First-principles data

GGA-PBE run on AgLiTa2O6 in R3, on the lattice of NaLiTa2O6 finished: total (electronic + ionic) dielectric constant = 61.1
LAK run on trigonal AlGa₅N₆ in P31m, uniaxial strain ε = +2% along [112̄0] finished: theoretical minimum vertical band gap = 2.793 eV